Computed values

| compound | space group | system | method | cleavage energy [J/m2] |
|---|---|---|---|---|
| GeSSe | P2<sub>1</sub>/m, No. 11 | two-dimensional (2D) nanosheet, 2 ML | PBE+D3(BJ) | 0.37 |
| Ga<sub>4</sub>Se<sub>3</sub>S | Cm, No. 8 | two-dimensional (2D) nanosheet, 2 ML | r²SCAN+D3(BJ) | 0.26 |
| ZrSnSe<sub>4</sub> | P2/m, No. 10 | two-dimensional (2D) nanosheet, 2 ML | PBE+D3(BJ) | 0.41 |
| PtAsBr | P3m1 | sheet, 1 layer | PBE+D3(BJ) | 0.42 |
| CdI2-type MgI<sub>2</sub> | - | two-dimensional (2D) nanosheet, 1-layer | rVV10 | 0.25 |
| AgBP<sub>2</sub>S<sub>6</sub> | C2, No. 5 | two-dimensional (2D) nanosheet, 3 ML | r²SCAN+rVV10 | 0.25 |
| SnPtS<sub>2</sub>Se<sub>2</sub> | P2/m, No. 10 | two-dimensional (2D) nanosheet, 2 ML | PBE+D3(BJ) | 0.44 |
| Hf<sub>3</sub>S<sub>5</sub>Se | Cm, No. 8 | two-dimensional (2D) nanosheet, 1-layer | PBE+D3(BJ) | 0.39 |
| W<sub>2</sub>SSe<sub>3</sub> | Pmn2<sub>1</sub>, No. 31 | two-dimensional (2D) nanosheet, 3 ML | PET-OMAD-S+D3(BJ) (machine-learned potential) | 0.94 |
| WS2 | P63/mmc | sheet, 3 layers | DFT-LDA | 0.20 |
| MoReS<sub>3</sub>Se | Pm, No. 6 | two-dimensional (2D) nanosheet, 3 ML | r²SCAN+D3(BJ) | 0.49 |
| 1T-PtSe<sub>2</sub> | - | two-dimensional (2D) nanosheet, 2 ML | PBE+D3(BJ) | 0.70 |
| CdCl2 | P-4m2 | sheet, 2 layers | PBE+D3(BJ) | 0.19 |
| rhombohedral graphite (C) | R-3m, No. 166 | two-dimensional (2D) nanosheet, 1-layer | rev-vdW-DF2 | 0.36 |
| SnGeS2Se2 | C2/m | sheet, 2 layers | rev-vdW-DF2 | 0.29 |
| HfSSe | C2/m, No. 12 | two-dimensional (2D) nanosheet, 2 ML | SevenNet-l3i5+D3(BJ) (machine-learned potential) | 0.41 |